Relaxed structures from a DFT study of interstitial C at the 90° Shockley partial in Ge (Fd-3m)

They can include metastable forms and reference structures, such as a clean host or a free molecule. Learned potentials proposed many of the starting structures, and made any amorphous part.

The defect in the dipole's cell (CGe576), relaxed in r2SCAN:
577
Lattice="19.6782 -19.7375 0.0104 21.9969 19.7375 -0.0297 0 0 16.0607" pbc="T T T"
Ge 20.495 -16.859 0.024
Ge 22.777 -16.019 0.019
Ge 15.712 -13.589 0.017
Ge 22.691 -13.561 0.013
Ge 18.036 -12.752 0.017
Ge 24.971 -12.695 0.007
Ge 11.003 -10.304 0.021
Ge 18.017 -10.283 0.012
Ge 24.95 -10.252 0.001
Ge 20.343 -9.458 0.008
Ge 20.383 -6.995 0.008
Ge 15.738 -6.168 0.005
Ge 22.71 -6.165 0.002
Ge 8.617 -6.143 0.014
Ge 36.358 -3.842 0.03
Ge 8.534 -3.667 0.004
Ge 15.845 -3.697 0.004
Ge 22.825 -3.706 0.004
Ge 3.834 -2.875 0.027
Ge 18.22 -2.888 0.003
Ge 25.156 -2.871 -0.003
Ge 38.312 -0.451 0.011
Ge 18.535 -0.436 0.01
Ge 25.436 -0.418 0.015
Ge 35.985 0.335 -0.011
Ge 1.131 0.413 0.046
Ge 20.871 0.411 -0.005
Ge 27.796 0.398 0.002
Ge 35.471 2.775 0.003
Ge 7.67 2.917 -0.001
Ge 21.151 2.864 0.003
Ge 28.136 2.852 0.012
Ge 14.357 3.012 0.016
Ge 23.494 3.703 0.006
Ge 37.782 3.68 -0.007
Ge 16.662 3.752 0.001
Ge 30.619 6.115 0.031
Ge 16.724 6.186 0.001
Ge 23.607 6.164 0.001
Ge 32.977 6.923 0.004
Ge 19.028 6.994 -0.003
Ge 25.945 6.984 0.007
Ge 19.054 9.44 -0.001
Ge 25.981 9.451 0.001
Ge 14.466 10.237 0.012
Ge 21.355 10.274 -0.006
Ge 28.314 10.268 0.011
Ge 14.446 12.667 0.032
Ge 21.323 12.731 -0.005
Ge 28.292 12.745 -0.001
Ge 16.739 13.468 0.008
Ge 23.625 13.563 -0.007
Ge 23.53 16.022 -0.005
Ge 18.911 16.822 0.003
Ge 3.497 -0.413 0.092
Ge 7.951 0.449 0.079
Ge 30.537 3.626 0.062
Ge 13.928 0.634 0.277
Ge 11.607 0.645 1.309
C 32.937 -0.273 1.454
Ge 11.04 2.997 1.843
Ge 12.205 -6.087 1.947
Ge 12.242 -3.581 1.879
Ge 29.011 -0.473 1.937
Ge 34.804 -0.55 1.945
Ge 8.717 7.071 1.934
Ge 17.026 -16.858 2.025
Ge 19.325 -16.017 2.028
Ge 19.228 -13.56 2.022
Ge 26.124 -13.524 1.999
Ge 14.506 -12.793 2.026
Ge 21.533 -12.733 2.017
Ge 14.506 -10.299 2.015
Ge 21.507 -10.275 2.012
Ge 28.383 -10.243 1.975
Ge 16.845 -9.466 2.023
Ge 30.698 -9.489 1.99
Ge 9.839 -9.436 2.031
Ge 23.812 -9.438 2.01
Ge 30.698 -7.067 1.991
Ge 16.885 -6.987 2.024
Ge 23.852 -6.984 2.007
Ge 9.849 -6.926 2.017
Ge 19.231 -6.175 2.018
Ge 26.166 -6.165 1.992
Ge 32.973 -6.23 2.047
Ge 5.039 -3.683 2.04
Ge 19.343 -3.709 2.022
Ge 26.279 -3.709 1.991
Ge 35.215 -2.989 2.017
Ge 21.692 -2.878 2.011
Ge 28.607 -2.919 2.003
Ge 7.361 -2.824 2.049
Ge 14.689 -2.823 1.99
Ge 21.943 -0.421 2.022
Ge 17.501 0.411 2.041
Ge 24.289 0.423 2
Ge 39.387 0.42 2.01
Ge 4.259 2.889 2.021
Ge 17.72 2.867 2.013
Ge 24.632 2.873 2.016
Ge 34.179 3.54 2.012
Ge 20.039 3.696 2.013
Ge 27.012 3.685 2.032
Ge 6.505 3.771 1.983
Ge 13.27 3.892 1.996
Ge 34.165 6.057 2.003
Ge 20.147 6.152 2.006
Ge 27.109 6.157 2.018
Ge 13.298 6.297 2.005
Ge 29.471 6.947 2.049
Ge 15.61 7.018 2.007
Ge 22.464 6.992 2.007
Ge 15.619 9.443 2.012
Ge 29.502 9.445 2.022
Ge 22.503 9.453 2.005
Ge 17.914 10.253 2.011
Ge 24.821 10.284 2.006
Ge 17.885 12.691 2.018
Ge 24.8 12.75 2.005
Ge 20.163 13.547 2.004
Ge 27.119 13.587 2.006
Ge 20.07 15.998 2.004
Ge 22.343 16.846 2.002
Ge 22.029 19.308 2.017
Ge 32.944 -3.786 2.067
Ge 15.184 -0.391 2.087
Ge 4.669 0.438 2.099
Ge 31.733 2.795 2.089
Ge 7.084 -0.354 2.204
Ge 31.383 0.345 2.448
Ge 11.743 -0.359 3.614
Ge 11.139 -2.768 3.915
Ge 27.79 0.362 3.906
Ge 35.886 0.391 3.944
Ge 9.883 3.854 3.863
Ge 9.871 6.278 3.919
Ge 20.502 -16.85 4.039
Ge 22.783 -16.009 4.037
Ge 15.734 -13.573 4.03
Ge 22.687 -13.559 4.027
Ge 18.053 -12.745 4.031
Ge 24.976 -12.727 4.018
Ge 11.01 -10.301 4.033
Ge 18.03 -10.28 4.026
Ge 24.943 -10.283 4.014
Ge 20.352 -9.458 4.022
Ge 27.237 -9.464 3.993
Ge 13.34 -9.43 4.015
Ge 20.393 -6.996 4.019
Ge 27.248 -7.036 4.002
Ge 13.359 -6.926 3.991
Ge 29.559 -6.305 4
Ge 22.716 -6.163 4.013
Ge 8.688 -6.052 4.036
Ge 15.723 -6.136 4.031
Ge 29.593 -3.9 4.007
Ge 36.345 -3.774 4.032
Ge 15.801 -3.655 4.038
Ge 22.833 -3.705 4.007
Ge 8.677 -3.531 4.029
Ge 3.808 -2.88 4.037
Ge 18.198 -2.872 4.033
Ge 25.162 -2.877 3.994
Ge 3.476 -0.418 4.05
Ge 25.436 -0.422 3.97
Ge 38.249 -0.435 3.981
Ge 1.149 0.426 4.032
Ge 28.179 2.813 4.031
Ge 35.501 2.845 4.006
Ge 14.291 2.902 3.981
Ge 21.156 2.866 4.022
Ge 7.615 3.018 4.019
Ge 16.606 3.695 4.015
Ge 23.497 3.707 4.019
Ge 37.817 3.699 4.003
Ge 16.701 6.146 4.01
Ge 23.614 6.173 4.014
Ge 33.001 6.928 4.018
Ge 19.01 6.966 4.013
Ge 25.953 7 4.017
Ge 12.16 7.07 4.008
Ge 19.046 9.415 4.011
Ge 12.157 9.489 4.009
Ge 25.999 9.476 4.013
Ge 14.468 10.251 4.011
Ge 21.344 10.265 4.012
Ge 28.337 10.313 4.017
Ge 14.451 12.679 4.019
Ge 21.317 12.722 4.01
Ge 28.34 12.805 4.01
Ge 16.729 13.517 4.015
Ge 23.615 13.556 4.01
Ge 23.514 16.013 4.008
Ge 18.914 16.842 4.005
Ge 31.817 -2.993 4.129
Ge 18.497 -0.419 4.098
Ge 14.04 0.44 4.067
Ge 20.861 0.413 4.057
Ge 30.614 3.583 4.129
Ge 30.645 6.09 4.072
Ge 8.044 0.63 4.308
Ge 31.275 -0.649 4.737
Ge 10.356 0.638 5.346
Ge 28.963 -0.631 5.783
Ge 10.917 2.981 5.872
Ge 19.224 -13.566 6.044
Ge 26.119 -13.51 6.041
Ge 14.557 -12.739 6.038
Ge 21.528 -12.742 6.039
Ge 14.533 -10.261 6.021
Ge 21.498 -10.284 6.033
Ge 28.388 -10.258 5.996
Ge 23.802 -9.456 6.022
Ge 30.69 -9.464 6.027
Ge 9.84 -9.441 6.041
Ge 16.868 -9.447 6.032
Ge 16.904 -6.978 6.027
Ge 23.831 -7.007 6.023
Ge 30.694 -7.043 6.03
Ge 9.849 -6.935 6.039
Ge 32.998 -6.28 6.045
Ge 19.249 -6.169 6.026
Ge 26.138 -6.198 6.011
Ge 12.2 -6.093 6.015
Ge 26.208 -3.759 6.014
Ge 5.02 -3.699 6.035
Ge 19.366 -3.708 6.025
Ge 12.229 -3.59 5.99
Ge 28.512 -3.014 5.991
Ge 21.718 -2.875 6.019
Ge 35.197 -2.927 6.022
Ge 7.324 -2.818 6.027
Ge 22.027 -0.424 6.029
Ge 34.97 -0.449 6.001
Ge 24.376 0.418 6.003
Ge 39.378 0.415 5.994
Ge 4.259 2.901 6.038
Ge 17.702 2.859 6.027
Ge 24.643 2.875 6.02
Ge 13.229 3.739 5.997
Ge 20.03 3.688 6.024
Ge 27.014 3.683 6.014
Ge 34.318 3.677 6.042
Ge 6.511 3.793 6.048
Ge 20.142 6.147 6.02
Ge 13.264 6.186 6.002
Ge 27.111 6.157 6.018
Ge 34.233 6.151 6.025
Ge 8.73 7.046 5.955
Ge 15.575 6.977 6.011
Ge 22.46 6.986 6.019
Ge 29.461 6.978 6.04
Ge 15.6 9.415 6.011
Ge 22.501 9.447 6.017
Ge 29.497 9.465 6.025
Ge 17.901 10.236 6.011
Ge 24.818 10.278 6.018
Ge 17.881 12.679 6.006
Ge 24.793 12.742 6.015
Ge 20.159 13.549 6.013
Ge 27.109 13.576 6.014
Ge 20.073 16.007 6.012
Ge 22.35 16.852 6.016
Ge 22.053 19.32 6.015
Ge 17.016 -16.861 6.051
Ge 19.318 -16.027 6.05
Ge 32.98 -3.859 6.074
Ge 14.644 -2.821 6.072
Ge 6.799 -0.382 6.141
Ge 4.492 0.434 6.087
Ge 17.324 0.417 6.106
Ge 31.998 2.808 6.118
Ge 14.898 -0.354 6.209
Ge 32.694 0.4 6.359
Ge 10.227 -0.392 7.626
Ge 10.859 -2.803 7.921
Ge 27.972 0.354 7.889
Ge 9.885 3.84 7.914
Ge 22.689 -13.561 8.048
Ge 24.97 -12.694 8.041
Ge 18.026 -10.272 8.047
Ge 24.95 -10.251 8.034
Ge 13.35 -9.456 8.032
Ge 20.349 -9.452 8.042
Ge 27.252 -9.433 8.005
Ge 13.387 -6.967 8.007
Ge 20.389 -6.989 8.041
Ge 27.281 -6.992 8.018
Ge 15.744 -6.162 8.037
Ge 22.715 -6.162 8.034
Ge 29.589 -6.198 8.035
Ge 8.617 -6.141 8.044
Ge 29.637 -3.753 8.031
Ge 36.354 -3.813 7.995
Ge 8.534 -3.666 8.035
Ge 15.85 -3.693 8.036
Ge 22.83 -3.7 8.036
Ge 18.228 -2.884 8.034
Ge 25.165 -2.871 8.024
Ge 18.549 -0.433 8.041
Ge 25.546 -0.426 7.973
Ge 38.347 -0.442 8.027
Ge 20.893 0.408 8.022
Ge 36.043 0.376 8.017
Ge 28.209 2.826 7.987
Ge 7.667 2.918 8.031
Ge 21.155 2.863 8.029
Ge 14.355 3.011 8.045
Ge 30.614 3.614 8.036
Ge 23.496 3.7 8.023
Ge 37.821 3.7 8.046
Ge 16.659 3.751 8.028
Ge 30.645 6.112 8.026
Ge 16.723 6.185 8.02
Ge 23.607 6.162 8.025
Ge 9.862 6.262 7.965
Ge 32.999 6.941 8.027
Ge 12.161 7.036 8.006
Ge 19.027 6.993 8.024
Ge 25.944 6.983 8.022
Ge 19.054 9.438 8.02
Ge 12.16 9.459 8.011
Ge 25.981 9.452 8.024
Ge 14.472 10.221 8.021
Ge 21.353 10.278 8.022
Ge 28.31 10.281 8.029
Ge 14.46 12.644 8.029
Ge 21.323 12.734 8.021
Ge 28.29 12.754 8.024
Ge 16.738 13.489 8.005
Ge 23.624 13.568 8.024
Ge 23.529 16.027 8.026
Ge 18.916 16.828 8.017
Ge 20.49 -16.857 8.066
Ge 22.774 -16.019 8.057
Ge 15.732 -13.569 8.055
Ge 18.051 -12.741 8.054
Ge 11.011 -10.292 8.052
Ge 31.953 -3.02 8.116
Ge 3.833 -2.872 8.06
Ge 3.487 -0.412 8.136
Ge 1.116 0.414 8.102
Ge 7.948 0.45 8.112
Ge 35.518 2.817 8.056
Ge 13.926 0.633 8.308
Ge 32.518 -0.667 8.546
Ge 11.606 0.643 9.339
Ge 34.74 -0.678 9.796
Ge 12.244 -3.58 9.91
Ge 11.039 2.995 9.872
Ge 26.121 -13.526 10.033
Ge 14.503 -10.306 10.049
Ge 21.504 -10.279 10.047
Ge 28.378 -10.248 10.01
Ge 30.688 -9.491 10.03
Ge 23.81 -9.438 10.044
Ge 30.689 -7.069 10.035
Ge 23.85 -6.985 10.042
Ge 9.85 -6.925 10.048
Ge 26.164 -6.161 10.029
Ge 12.206 -6.085 9.979
Ge 26.268 -3.706 10.034
Ge 35.248 -3.058 10.019
Ge 21.701 -2.876 10.043
Ge 28.587 -2.897 10.047
Ge 14.691 -2.822 10.021
Ge 21.998 -0.422 10.034
Ge 28.862 -0.445 10.027
Ge 24.376 0.411 9.991
Ge 17.721 2.872 10.041
Ge 24.648 2.868 10.02
Ge 34.157 3.523 10.045
Ge 20.043 3.697 10.039
Ge 27.026 3.67 10.002
Ge 6.503 3.768 10.017
Ge 13.269 3.888 10.025
Ge 34.153 6.047 10.033
Ge 27.115 6.149 10.018
Ge 20.147 6.154 10.034
Ge 13.299 6.292 10.033
Ge 15.614 7.005 10.029
Ge 22.465 6.99 10.033
Ge 29.468 6.966 10.033
Ge 8.713 7.067 9.968
Ge 15.626 9.425 10.024
Ge 22.501 9.452 10.033
Ge 29.498 9.457 10.03
Ge 17.915 10.253 10.026
Ge 24.821 10.281 10.032
Ge 17.885 12.692 10.02
Ge 24.798 12.748 10.034
Ge 20.162 13.547 10.03
Ge 27.117 13.584 10.037
Ge 20.067 15.998 10.025
Ge 22.339 16.846 10.033
Ge 17.014 -16.877 10.084
Ge 19.313 -16.028 10.076
Ge 19.22 -13.569 10.062
Ge 14.497 -12.805 10.061
Ge 21.527 -12.737 10.054
Ge 16.842 -9.47 10.057
Ge 9.84 -9.434 10.06
Ge 16.885 -6.989 10.057
Ge 33.001 -6.357 10.065
Ge 19.233 -6.174 10.051
Ge 33.013 -3.957 10.087
Ge 5.036 -3.685 10.072
Ge 19.348 -3.706 10.055
Ge 7.359 -2.826 10.081
Ge 15.189 -0.39 10.115
Ge 4.664 0.435 10.137
Ge 17.507 0.415 10.068
Ge 39.314 0.394 10.091
Ge 31.696 2.795 10.097
Ge 4.258 2.887 10.056
Ge 21.986 19.303 10.073
Ge 7.081 -0.356 10.237
Ge 31.178 0.371 10.223
Ge 11.747 -0.36 11.643
Ge 11.138 -2.768 11.945
Ge 9.883 3.847 11.893
Ge 9.87 6.269 11.948
Ge 24.98 -12.718 12.05
Ge 24.954 -10.268 12.046
Ge 13.333 -9.437 12.046
Ge 27.25 -9.438 12.026
Ge 27.276 -6.997 12.037
Ge 13.357 -6.93 12.022
Ge 22.711 -6.165 12.047
Ge 29.585 -6.22 12.041
Ge 29.657 -3.78 12.047
Ge 36.384 -3.832 12.037
Ge 22.829 -3.706 12.046
Ge 25.158 -2.868 12.037
Ge 38.078 -0.47 12.046
Ge 25.422 -0.413 12.035
Ge 35.529 0.238 12.028
Ge 27.755 0.424 12.016
Ge 14.294 2.902 12.01
Ge 21.165 2.866 12.045
Ge 28.132 2.87 12.047
Ge 7.617 3.012 12.05
Ge 37.738 3.623 12.048
Ge 16.608 3.699 12.046
Ge 23.511 3.699 12.034
Ge 16.701 6.151 12.043
Ge 23.619 6.166 12.037
Ge 32.981 6.918 12.045
Ge 19.011 6.972 12.041
Ge 25.961 6.987 12.033
Ge 12.159 7.057 12.037
Ge 19.041 9.423 12.039
Ge 12.158 9.472 12.036
Ge 26.001 9.466 12.036
Ge 14.484 10.187 12.037
Ge 21.343 10.263 12.041
Ge 28.338 10.303 12.042
Ge 14.482 12.593 12.04
Ge 21.311 12.72 12.04
Ge 28.34 12.798 12.038
Ge 16.741 13.473 12.034
Ge 23.611 13.551 12.041
Ge 23.506 16.008 12.04
Ge 18.926 16.837 12.036
Ge 20.504 -16.855 12.077
Ge 22.784 -16.009 12.072
Ge 15.689 -13.632 12.067
Ge 22.691 -13.555 12.06
Ge 18.018 -12.779 12.066
Ge 11.005 -10.307 12.065
Ge 18.012 -10.305 12.059
Ge 20.339 -9.471 12.054
Ge 20.386 -7.006 12.052
Ge 8.687 -6.055 12.066
Ge 15.72 -6.138 12.061
Ge 15.801 -3.655 12.068
Ge 8.676 -3.533 12.06
Ge 31.966 -3.027 12.084
Ge 3.801 -2.887 12.071
Ge 18.198 -2.871 12.062
Ge 3.465 -0.425 12.084
Ge 18.512 -0.417 12.119
Ge 1.131 0.419 12.072
Ge 14.043 0.439 12.095
Ge 20.886 0.41 12.069
Ge 35.389 2.742 12.059
Ge 30.527 3.672 12.085
Ge 30.612 6.145 12.062
Ge 32.244 -0.591 12.176
Ge 8.051 0.626 12.337
Ge 10.362 0.636 13.376
Ge 10.92 2.979 13.902
Ge 28.383 -10.271 14.022
Ge 30.681 -9.484 14.048
Ge 30.687 -7.069 14.046
Ge 33.007 -6.392 14.048
Ge 26.158 -6.156 14.042
Ge 12.197 -6.095 14.045
Ge 33.035 -4.006 14.039
Ge 26.257 -3.702 14.045
Ge 12.229 -3.591 14.02
Ge 28.576 -2.899 14.039
Ge 28.825 -0.442 14.028
Ge 39.313 0.383 14.015
Ge 13.232 3.735 14.028
Ge 20.145 6.15 14.049
Ge 13.268 6.18 14.032
Ge 8.727 7.037 13.982
Ge 22.466 6.981 14.047
Ge 22.501 9.443 14.047
Ge 17.901 10.233 14.05
Ge 24.821 10.268 14.047
Ge 17.878 12.675 14.05
Ge 24.793 12.734 14.044
Ge 20.155 13.542 14.049
Ge 27.11 13.565 14.045
Ge 22.017 19.308 14.043
Ge 16.996 -16.888 14.077
Ge 19.301 -16.039 14.077
Ge 19.215 -13.577 14.072
Ge 26.118 -13.515 14.07
Ge 14.489 -12.811 14.068
Ge 21.523 -12.743 14.067
Ge 14.499 -10.311 14.05
Ge 21.501 -10.282 14.063
Ge 16.84 -9.479 14.061
Ge 9.836 -9.445 14.072
Ge 23.808 -9.442 14.052
Ge 16.888 -7.001 14.056
Ge 23.847 -6.987 14.053
Ge 9.847 -6.939 14.069
Ge 19.235 -6.182 14.056
Ge 5.02 -3.708 14.065
Ge 19.355 -3.718 14.055
Ge 35.26 -3.087 14.063
Ge 21.706 -2.88 14.053
Ge 7.323 -2.822 14.056
Ge 14.643 -2.821 14.101
Ge 22.005 -0.426 14.066
Ge 4.5 0.431 14.109
Ge 17.329 0.419 14.128
Ge 24.343 0.423 14.057
Ge 31.152 0.381 14.109
Ge 31.68 2.804 14.096
Ge 4.264 2.897 14.066
Ge 17.707 2.863 14.057
Ge 24.627 2.878 14.057
Ge 34.144 3.518 14.074
Ge 20.037 3.689 14.05
Ge 26.99 3.7 14.062
Ge 6.514 3.789 14.077
Ge 34.145 6.043 14.058
Ge 27.101 6.168 14.056
Ge 15.578 6.973 14.053
Ge 29.455 6.974 14.077
Ge 15.601 9.411 14.063
Ge 29.492 9.459 14.06
Ge 20.064 15.998 14.051
Ge 22.341 16.845 14.05
Ge 34.723 -0.716 14.236
Ge 6.805 -0.385 14.166
Ge 14.902 -0.353 14.235
Ge 32.604 -0.753 15.667
Ge 10.23 -0.392 15.656
Ge 9.887 3.839 15.943
Ge 27.251 -9.438 16.029
Ge 13.382 -6.975 16.034
Ge 27.279 -6.999 16.041
Ge 29.588 -6.218 16.048
Ge 29.642 -3.779 16.038
Ge 31.96 -3.094 16.006
Ge 10.859 -2.804 15.951
Ge 9.864 6.261 15.993
Ge 12.163 7.032 16.033
Ge 12.161 9.454 16.035
Ge 13.341 -9.466 16.059
